Calculated properties

formula  case  method  remark  ΔH(298 K) relative to separated reactants [kJ mol⁻¹]
product-complex minimum on the gas-phase potential energy surface for the protolysis Rh(CH2CHCH2)(CO)2 + CH3SH → Rh(CH3S)(CO)2 + CH3CHCH2  S = 0  PBE0-D3(BJ)//ωB97X-D3(BJ)  not checked against measurements  -61.1
intermediate of the gas-phase ligand exchange Pt(MeCp)(CH3)3 + Al(C2H5)3 → Pt(C2H5)(MeCp)(CH3)2 + Al(C2H5)2(CH3)  total spin 0, having both the existing and the new bonds  PW6B95-D3(BJ)//ωB97X-D3(BJ)  not checked against measurements  30.2